MoW2O9 (Cmmm), under biaxial strain of +3.6% in the (001) plane
functional: PET-OMat-S (machine-learned potential)
strain energy per atom: 49.74 meV atom⁻¹
mean in-plane stress σ∥ (positive = tensile): 13.30 GPa

In2Ga6Se5S3 (P3m1), -1.5% biaxial strain in the (0001) plane
functional: PBE+D3(BJ)
V/N: 23.8 Å^3/atom

Mo7Fe (Im-3m)
functional: EAM (force field)
V/N: 15.2 Å^3/atom

AlBN2 (P3m1), +1.5% shear strain between [1-100] and [11-20]
functional: PET-MAD-S 1.6 (machine-learned potential)
frequency of the lowest Γ-point optical mode (negative values denote imaginary frequencies): 317.3 1/cm